Q: What does r²SCAN+SOC give for Se_P (8-fold site) in tetragonal CsZn₄P₃ (space group P4/mmm, No. 123) (1 in 12)?
A: The calculated energy gap between occupied and unoccupied states is 0.000 eV.

Q: What does MS1 give for Ag2HgGeS3Te (space group Cm)?
A: The calculated energy gap between occupied and unoccupied states is 0.129 eV.

Q: What does GGA-PBEsol give for Se_Ge in cubic dimagnesium germanide (1 in 16)?
A: The calculated energy gap between occupied and unoccupied states is 0.000 eV.

Task: estimate the GGA-PBEsol result for Ir_Mn⁰ in cubic TiMnIrSn (space group F4̄3m, No. 216) (32-atom cell) (remark: doubtful: the moment doesn't fit the electron count, so bands are partly filled on this k-mesh).
Answer: calculated energy gap between occupied and unoccupied states 0.000 eV

Task: estimate the MS0 result for trigonal Ga₄Al₂As₃Sb₃ (space group P3m1, No. 156).
Answer: calculated energy gap between occupied and unoccupied states 0.000 eV

Q: What does HSE give for Sn_As (site 4 of 4) in orthorhombic In₂Ga₃AlAs₆ (space group Pmm2, No. 25) (1 in 12)?
A: The calculated energy gap between occupied and unoccupied states is 0.000 eV.

Task: estimate the LC-ωPBE result for V_Mn⁰ in monoclinic MnCO₃ (manganous carbonate) (space group P2/c, No. 13) (40-atom cell) (remark: not the ground state).
Answer: calculated energy gap between occupied and unoccupied states 5.165 eV, total spin moment ms of the cell 33 Bohr magnetons and largest local spin magnetic moment μ_spin 4.624 Bohr magnetons

Task: estimate the HSE result for a neutral Te vacancy (site 3 of 7) in Ge2Sb4STe7 (space group Cm) (42-atom cell).
Answer: calculated energy gap between occupied and unoccupied states 0.098 eV

Q: What does DD-r²SCANH give for Se_I in monoclinic H₆AlO₄I (space group C2/c, No. 15) (1 in 4)?
A: The calculated energy gap between occupied and unoccupied states is 3.973 eV, the total spin moment ms of the cell is 1 Bohr magnetons and the largest local spin magnetic moment μ_spin is 0.531 Bohr magnetons.

Task: estimate the CAM-B3LYP result for V_Mg⁰ (6-fold site) in orthorhombic ordered Mg₁.₅Zn₀.₅SnO₄ (space group Imm2, No. 44) (28-atom cell).
Answer: calculated energy gap between occupied and unoccupied states 4.465 eV, total spin moment ms of the cell 2 Bohr magnetons and largest local spin magnetic moment μ_spin 0.467 Bohr magnetons

Q: What does LDA give for Pt_Se (site 2 of 2) in hexagonal GaSe (gallium monoselenide) (space group P6̄m2, No. 187) (25% Pt)?
A: The calculated energy gap between occupied and unoccupied states is 0.000 eV.

Q: What does HSE give for orthorhombic CdHg₆SeTe₆ (space group Imm2, No. 44)?
A: The calculated energy gap between occupied and unoccupied states is 0.000 eV.

Task: estimate the r²SCAN result for Si_Al (site 1 of 3) in trigonal Ga₃Al₃P₅Sb (space group P3m1, No. 156) (1 in 9).
Answer: calculated energy gap between occupied and unoccupied states 0.000 eV

Task: estimate the optB88-vdW result for a neutral Nb vacancy (site 5 of 6) in Nb3Se5 (space group P1) (48-atom cell).
Answer: calculated energy gap between occupied and unoccupied states 0.000 eV

Task: estimate the HSE result for rhombohedral Ca₄NiO₆ (space group R3̄c, No. 167).
Answer: calculated energy gap between occupied and unoccupied states 3.043 eV

Q: What does GGA-PBEsol give for V_Mo⁰ in hexagonal Ni₂Mo₃O₈ (space group P6₃mc, No. 186) (26-atom cell) (remark: doubtful: the moment doesn't fit the electron count, so bands are partly filled on this k-mesh)?
A: The calculated energy gap between occupied and unoccupied states is 0.000 eV.

Task: estimate the GGA-PBEsol result for Pt_Zn in zinc metasilicate ilmenite (7.14% Pt).
Answer: calculated energy gap between occupied and unoccupied states 1.006 eV

Q: What does vdW-DF2 give for Cd_In (site 1 of 4) in monoclinic In₄NPAs₂ (space group Pm, No. 6) (1 in 16)?
A: The calculated energy gap between occupied and unoccupied states is 0.000 eV.

Task: estimate the HSE result for kesterite copper zinc tin selenide (space group I4̄, No. 82).
Answer: calculated energy gap between occupied and unoccupied states 0.876 eV

Q: What does HSE give for Mn_Co in cubic Sr₂CoTaO₆ (space group Fm3̄m, No. 225) (1 in 4) (remark: doubtful: the cells may be in different spin or electronic states, so their differences needn't come from the stated change)?
A: The calculated energy gap between occupied and unoccupied states is 0.000 eV.

Task: estimate the LDA result for V_Pt⁰ in monoclinic PtPdTe₂Se₂ (space group Pc, No. 7) (24-atom cell).
Answer: calculated energy gap between occupied and unoccupied states 0.000 eV

Task: estimate the LDA result for monoclinic Ge₆STe₅ (space group Pm, No. 6).
Answer: calculated energy gap between occupied and unoccupied states 0.168 eV

Task: estimate the TPSSh result for N_O (site 1 of 3) in åkermanite-type Sr₂CuSi₂O₇ (3.57% N).
Answer: calculated energy gap between occupied and unoccupied states 1.449 eV, total spin moment ms of the cell 5 Bohr magnetons and largest local spin magnetic moment μ_spin 0.723 Bohr magnetons

Q: What does HSE give for V_Al⁰ (site 2 of 6) in monoclinic YInAl₆N₈ (space group Pm, No. 6) (32-atom cell)?
A: The calculated energy gap between occupied and unoccupied states is 1.540 eV, the total spin moment ms of the cell is 1 Bohr magnetons and the largest local spin magnetic moment μ_spin is 0.536 Bohr magnetons.